crystal & symmetry & theory & result & measured \\
\hline
In$_{5}$GaP$_{5}$As & P3m1, trigonal & GFN1-xTB (tight binding) & min. optical phonon freq. at Γ (imag. as negative) 24.02 cm-1 & - \\
Hf$_{2}$ZrTaSe$_{2}$Te$_{6}$ & P1, triclinic & rVV10 & DOS within ~0.4 eV of E$_{F}$ 0.430 states/eV per atom; arithmetic mean of the Voigt and Reuss shear moduli 20.07 GPa; aggregate Young's modulus Y (VRH) 49.42 GPa; ω$_{max}$(Γ) of the simulation cell 205.3 cm-1; mixing energy relative to HfZrSeTe$_{3}$ and HfTaSeTe$_{3}$ in the Cm structure 1.208 meV/atom; Poisson's ratio (Voigt–Reuss–Hill average) 0.231 & - \\
hafnium disulphide (HfS$_{2}$) & C2/m, monoclinic & evGW0@r²SCAN & computed band gap 2.07 eV & HfS2 (P-3m1): band gap 2.0 eV (indirect) \\
CuBTeSe & Cc, monoclinic & PBEsol+U & volume per atom 19.0 Å3/atom & - \\